Simulation summary

formula & symmetry & system & method & remark & result \\
\hline
Pd$_{3}$Ag$_{4}$ & Immm, no. 71 & (010)-oriented surface, thickness t = 7.9 Å & EAM (force field) & - & surface energy 1.2 J m-2 \\
Bi$_{2}$S$_{3}$O$_{12}$ & C2/c, no. 15 & silver substituting for bismuth, substituted fraction x = 1/4 & DFT-r2SCAN & - & computed widest band gap in the vicinity of the Fermi level 4.354 eV; computed HOMO-LUMO energy gap ΔE$_{HL}$ 0.206 eV \\
ordered PbSe$_{0.75}$Te$_{0.25}$ & Imm2, no. 44 & (100)-oriented surface, thickness t = 12.4 Å & DFT-HSE06 & - & ionisation energy 4.6 eV \\
TiTa$_{2}$Si$_{5}$Ge & C2, no. 5 & - & DFT-PBEsol & - & formation enthalpy -0.6 eV atom⁻¹ \\
Ta2Cu & Fmmm & - & DFT-r2SCAN & - & atomic volume 16 Å³/atom \\
ZrNbMn$_{2}$ & P4/mmm, no. 123 & - & DFT-PBEsol & - & a-axis length 3.076 Å; cell length c 6.200 Å; volumetric mass density 8.325 g/cc; mean nearest-neighbor separation 2.647 Å; shortest interatomic contact 2.623 Å \\
MnAlSi & P4/nmm & (001) surface, 11.4 Å film & DFT-r2SCAN & - & density of states within about 0.2 eV of the Fermi energy 0.306 states/eV per atom; spin polarization P close to the Fermi level 19.72 %; maximum atom-resolved spin moment 2.051 μ_B \\
Co$_{2}$PdNi$_{2}$ & R$\bar{3}$m, no. 166 & (10$\bar{1}$1)-oriented surface, thickness t = 4.4 Å & r²SCAN+rVV10 & doubtful: it includes the strain energy of another functional's geometry & surface energy 2.5 J m-2 \\
CrMoAs$_{2}$ & Pmc2$_{1}$, no. 26 & (010)-oriented surface, thickness t = 12.5 Å & DFT-r2SCAN & - & computed E$_{g}$ 0.0 eV \\
Pb$_{2}$SnSe$_{3}$ & Cmmm, no. 65 & (010)-oriented surface, thickness t = 9.1 Å & HISS & - & E$_{vac}$ − E$_{CBM}$ 3.7 eV \\
Hf8Al3GaN4 & R-3m & - & DFT-PBEsol & - & computed E$_{g}$ 0.0 eV \\
SrAg2SeTe & P3m1 & (11-20) surface, 9.0 Å film & DFT-PBEsol & - & ionisation energy 4.4 eV \\